DFT results

formula, system, method, remark, adsorption energy (negative if bound) [eV]
"I adatom on Ru(0001) with 1.9 1,3-cyclohexadiene molecules per nm² preadsorbed", "1.59 nm² cell, chd: 1,3-cyclohexadiene", RPBE//rev-vdW-DF2, the same calculation in rev-vdW-DF2 missed its lab check on clean surfaces, -2.73